- KNbO3/SrSnO3 heterojunction, pseudomorphic on SrSnO3(001): a dielectric-dependent hybrid+SOC (remark: this method failed a lab check: barrier for electrons) conduction band offset Ec(second layer) − Ec(first layer) 0.751 eV
- Al(111) on Nb2O5(111) (B-type pentoxide structure): r²SCAN+rVV10 with HSE06 band edges electron barrier height 0.34 eV
- a-In0.8Ga0.2O1.5 on InP: r2SCAN (remark: a learned potential made the glass; this method failed its lab check) dielectric film density 6.369 g/cm^3, high-frequency dielectric constant of the insulator 4.299
- NbRh/CdZnTe2(110) interface: r2SCAN interfacial energy σ 0.89 J m⁻²
- a-Hf0.6Sc0.4O1.31N0.33 on 4H-SiC: r2SCAN (remark: a learned potential made the glass) dielectric film density 7.274 g/cm^3, high-frequency dielectric constant of the insulator 4.749
- amorphous Ti0.8Al0.2O1.9 on InGaAs2: r²SCAN with hybrid band edges (remark: a learned potential made the glass; this method failed its lab check) CBO (insulator relative to the semiconductor) 1.65 eV, VBO (barrier for holes) 2.548 eV
- Pm-3m TbHg(110) on I41/amd YPO4(110): r²SCAN+rVV10 d_min (film–substrate) 2.38 Å, interface dipole 0.24 eV
- rutile IrO2(110)/tetragonal K2PdCl4(001): r²SCAN+rVV10 (remark: this method failed a lab check: work of separation) ideal work of separation 0.29 J m⁻²
- orthorhombic SrH2(001)/hexagonal Si3N4(0001): r²SCAN+rVV10 ideal work of separation 3.06 J m⁻², d_min (film–substrate) 1.52 Å, interface dipole -2.47 eV
- oP10-CrB4(101)/rhombohedral KLaO2(10-14): r²SCAN+rVV10 d_min (film–substrate) 1.41 Å, interface dipole 3.40 eV
- Pm-3m ErMg(111) on R-3m PtTe(0001): r²SCAN+rVV10 ideal work of separation 2.78 J m⁻², d_min (film–substrate) 2.67 Å, contact potential difference (CPD) -1.96 eV
- Os(0001) on La-terminated La2SiO5(010): r²SCAN+rVV10 film–substrate separation 2.09 Å
- monolayer InSe on Pd(100): r²SCAN+rVV10 with HSE06 band edges (remark: this method failed a lab check: a barrier's change between two contacts, against spectra) electron barrier height 0.627 eV, hole barrier height 1.785 eV
- P21/c Ca3WO6(001) on Fm-3m Li2Se(110): r²SCAN+rVV10 ideal work of separation 0.96 J m⁻², d_min (film–substrate) 1.87 Å, interface dipole -1.21 eV
- Bi in place of Si at the interface of C54-TiSi2(010) on Si(001), 0.67×10¹⁴ per cm²: r2SCAN (remark: an idealized interface; this method failed its lab check) change in the conduction-band Schottky barrier with dopant segregation (doped − undoped) -0.03 eV
- Fm-3m Ca(110) on Pna21 CdP2(100): r²SCAN+rVV10 (remark: this method failed a lab check: work of separation) ideal work of separation 1.59 J m⁻²
- monolayer MoS2 on Mo(111): r²SCAN+rVV10 with HSE06 band edges (remark: this method failed a lab check: a barrier's change between two contacts, against spectra) electron barrier height 0.762 eV, hole barrier height 1.316 eV
- cubic GaAs(110)/cubic CrN(100): r²SCAN+rVV10 ideal work of separation 0.72 J m⁻², d_min (film–substrate) 2.54 Å, interface dipole 0.54 eV
- 1L GeSe on a VSe2 electrode: r²SCAN+rVV10 unrelaxed interfacial cleavage energy 0.374 J m⁻², vertical separation dz at the interface 3.208 Å, contact work function 5.236 eV, ΔE_vac on adding the sheet -0.242 eV
- trigonal HfS2(0001) contacted by L21 Co2FeGa(111): r²SCAN+rVV10 with HSE06 band edges (remark: this method failed a lab check: a barrier's change between two metals on one substrate) electron barrier height 0.23 eV, hole barrier height 1.62 eV
- cubic CdS(100)/tetragonal ZnSnAs2(100) heterostructure, lattice match 2: HSE06 (remark: not checked against measurements) valence band offset Ev(film) − Ev(substrate) -1.19 eV, conduction band offset Ec(film) − Ec(substrate) 0.26 eV
- cubic GaSb(110)/tetragonal InGaAs2(100) [zincblende (110)] heterostructure: r²SCAN+rVV10 with dielectric-dependent hybrid r²SCAN band edges (remark: not checked against measurements) valence band offset Ev(film) − Ev(substrate) 0.59 eV, conduction band offset Ec(film) − Ec(substrate) 0.57 eV
- scheelite-type HfGeO4(001) contacted by hexagonal Ti(0001): r²SCAN+rVV10 with HSE06 band edges (remark: this method failed a lab check: a barrier's change between two metals on one substrate) electron barrier height 1.73 eV, hole barrier height 4.52 eV
- cubic ScPdSb(110)/perovskite NdScO3(100) heterostructure: r²SCAN+rVV10 with HSE06 band edges (remark: 4f levels left out) valence band offset Ev(film) − Ev(substrate) 3.85 eV, conduction band offset Ec(film) − Ec(substrate) -1.87 eV